Calculated properties

When Al2In2PAs2Sb (Pmm2) is calculated with DFT (r2SCAN), the calculated largest E_g near the Fermi energy is 0.848 eV and the calculated highest occupied to lowest unoccupied eigenvalue gap is 0.848 eV.